Simulation summary

Compound, Space group, Case, Functional, Result
tetragonal La2AsS, "P4/mmm, #123", -, r2SCAN+rVV10, magnitude of CQ(S) 1.20 MHz; highest S NQR frequency 0.600 MHz
orthorhombic Zn4Ga3, "Immm, #71", -, DFT-r2SCAN, "ε″ (interband, 0.5 eV) 84; ε″ (interband, 0.75 eV) 50; ε″ (interband, 1 eV) 40; ε″ (interband, 1.25 eV) 25; ε″ (interband, 1.5 eV) 26; ε″ (interband, 2 eV) 22"
tetragonal MnCo2GaN, "P4/mmm, #123", -, DFT-r2SCAN, "ε″ (interband, 3 eV) 14; ε″ (interband, 5 eV) 12"
monoclinic Sr2Pd2Al3, "C2/m, #12", -, DFT-r2SCAN, formation enthalpy -0.66 eV per atom
monoclinic C8H24Cl2N2O, "C2/c, #15", -, r2SCAN+rVV10, elastic constant C46 2.9 GPa
monoclinic ScNbCo, "C2/m, #12", -, DFT-r2SCAN, occupation n_3d per Sc atom 1.8; occupied Sc 3d band centre relative to EF -1.78 eV; occupation n_4d per Nb atom 4.5; occupied Nb 4d band centre relative to EF -2.19 eV; occupation n_3d per Co atom 7.9; occupied Co 3d band centre relative to EF -2.12 eV
LaCoGa2, Cmmm, -, DFT-r2SCAN, calculated energy gap 0.00 eV
orthorhombic Ba2MnAlTe5, "Cmc2_1, #36", -, r2SCAN+rVV10, on-site magnetic moment m_Mn 4.19 Bohr magnetons
Ca2InBiSb, P21/m, -, r2SCAN+rVV10, formation enthalpy -0.84 eV per atom
triclinic C16H8Br6IS12, "P-1, #2", -, r2SCAN+rVV10, "ε″ (interband, 3 eV) 1.8; ε″ (interband, 5 eV) 2.6"
rhombohedral YCo2Ga, "R-3m, #166", -, DFT-r2SCAN, average volume per atom 18.0 Å^3/atom
C24H22Cl6N6O4Zn, C2, -, r2SCAN+rVV10 shifted to the HSE06 gap, direct absorption edge (α = 1 μm⁻¹) 5.22 eV; calculated blueshift of the absorption onset from the bandgap 0.01 eV; direct absorption edge (α = 10 μm⁻¹) 5.22 eV; α_dir(589 nm) 0.00 per μm; ideal solar conversion efficiency of a 0.5 micron thick PV cell without phonon-assisted absorption 0.0 %
rhombohedral In4Sn3, "R-3m, #166", 119Sn Mössbauer spectrum, DFT-r2SCAN, average isomer shift relative to CaSnO3 or SnO2 2.35 mm/s
orthorhombic Nb12Rh3Ir, "Pmmm, #47", -, DFT-r2SCAN, average Nb Bader charge 0.64 e; average Rh Bader charge -1.82 e; average Ir Bader charge -2.28 e
monoclinic CsGaS3, "P2_1/c, #14", -, r2SCAN+rVV10 shifted to the HSE06 gap, direct absorption edge (α = 1 μm⁻¹) 3.85 eV; calculated blueshift of the absorption onset from the bandgap 0.19 eV; direct absorption edge (α = 10 μm⁻¹) 4.56 eV; α_dir(589 nm) 0.00 per μm; ideal solar conversion efficiency of a 0.5 micron thick PV cell without phonon-assisted absorption 0.2 %
orthorhombic Li3Ge2Cl7, "Cmc2_1, #36", -, r2SCAN shifted to the HSE06 gap, direct absorption edge (α = 1 μm⁻¹) 4.48 eV; calculated blueshift of the absorption onset from the bandgap 0.12 eV; direct absorption edge (α = 10 μm⁻¹) 4.63 eV; α_dir(589 nm) 0.00 per μm; ideal solar conversion efficiency of a 0.5 micron thick PV cell without phonon-assisted absorption 0.0 %
orthorhombic YScSi2, "Amm2, #38", -, DFT-r2SCAN, "unscreened Drude plasma energy 3.79 eV; minimum principal-axis bare plasma energy ħω_p,min 2.16 eV; lowest plasmon energy 15.58 eV; solar-weighted absorptance of an optically thick sample 52 %; visible light transmittance of a 10 nm film 31 %; width of the hyperbolic region 0.38 eV"
Rb3Np3ZrSe8, R-3m, -, r2SCAN+rVV10, abs(m_spin) on Np (SOC) 3.55 Bohr magnetons; net spin magnetisation including spin-orbit coupling 11.61 μB per formula unit
orthorhombic Mg2CrO2(BO3), "Pbam, #55", -, r2SCAN+U, average QTAIM atomic volume of Mg 4.5 Å³; average QTAIM atomic volume of Cr 7.8 Å³; average QTAIM atomic volume of B 1.5 Å³; average QTAIM atomic volume of O 13.1 Å³
orthorhombic Y4Sb3As, "Cmmm, #65", -, r2SCAN+rVV10, bulk modulus 69 GPa
Cu2Au6Al, P42/mnm, -, DFT-r2SCAN, N(EF) including spin-orbit coupling 0.29 per eV per atom
PbBAsS4, P21, -, r2SCAN+rVV10, calculated energy gap 2.17 eV
MnRuSi2, Pmma, -, DFT-r2SCAN, "ε″ (interband, 3 eV) 16; ε″ (interband, 5 eV) 6.2"
hexagonal Zr10Ga3Bi3, "P-62m, #189", -, DFT-r2SCAN, Zr 4d projected DOS at the Fermi level (states/eV per Zr atom) 0.74; Ga 4s projected DOS at the Fermi level (states/eV per Ga atom) 0.006; Ga 4p projected DOS at the Fermi level (states/eV per Ga atom) 0.10; Bi 6s projected DOS at the Fermi level (states/eV per Bi atom) 0.005; Bi 6p projected DOS at the Fermi level (states/eV per Bi atom) 0.074
Ba2Pd4GaAs3, P-4m2, -, DFT-r2SCAN, ε′(633 nm) -4.8; imaginary relative permittivity (2nk) at 633 nm 11
monoclinic ThWO4(TeO3), "P2_1/c, #14", -, DFT-r2SCAN, principal component of the electric field gradient at the thorium site 28.2 ×10²¹ V/m²; quadrupole asymmetry parameter for thorium 0.82; magnitude of CQ(Th) 2119 MHz; highest Th NQR frequency 577 MHz; principal component of the electric field gradient at the tungsten site 28.6 ×10²¹ V/m²; quadrupole asymmetry parameter for tungsten 0.08
hexagonal MnNiGa, P63/mmc, -, DFT-r2SCAN, lightness in the CIE L*a*b* color space 77; CIELAB a* -1; b* value 5; C* 5
tetragonal Sc2Ir5GaSi2, "P4/mbm, #127", -, DFT-r2SCAN, ε′(633 nm) 7.2; imaginary relative permittivity (2nk) at 633 nm 14
trigonal Sn3SeS2, "P-3m1, #164", -, r2SCAN+rVV10, principal component of the electric field gradient at the selenium site 3.11 ×10²¹ V/m²; quadrupole asymmetry parameter for selenium 0.00; principal component of the electric field gradient at the sulfur site -0.73 ×10²¹ V/m²; quadrupole asymmetry parameter for sulfur 0.00; magnitude of CQ(S) 1.22 MHz; highest S NQR frequency 0.612 MHz
orthorhombic Sc4PdAu3, "Pmmm, #47", -, DFT-r2SCAN, "ε″ (interband, 0.5 eV) 45; ε″ (interband, 0.75 eV) 19; ε″ (interband, 1 eV) 8.9; ε″ (interband, 1.25 eV) 5.3; ε″ (interband, 1.5 eV) 5.3; ε″ (interband, 2 eV) 4.5"
K3LiPu2O6, C2/m, -, r2SCAN shifted to the HSE06 gap, long-wavelength refractive index 1.91; clamped-ion dielectric permittivity ε(∞) 3.65; refractive index at 589 nm 1.98; long-wavelength Δn 0.210; 589 nm birefringence 0.292; Abbe number Vd 12
monoclinic La3Ir2Ge4, "C2/m, #12", -, DFT-r2SCAN, occupation n_4s per Ge atom 1.3; occupied Ge 4s band centre relative to EF -8.73 eV; occupation n_4p per Ge atom 2.8; occupied Ge 4p band centre relative to EF -2.85 eV